When Cl atom adsorbed on Mo(110) at a N precoverage of 8.0 nm⁻² (1.12 nm² cell) is calculated with rev-vdW-DF2, the d(Cl_ads–Mo_surf), shortest is 2.49 angstrom.